{"formula": "SnYSbO6", "sg": "Pna2_1", "xc": "DFT-HSE06", "calculated band gap Eg [eV]": 4.34}
{"formula": "Sr6Si2C", "sg": "I4/m", "xc": "DFT-HSE06", "calculated band gap Eg [eV]": 0.00}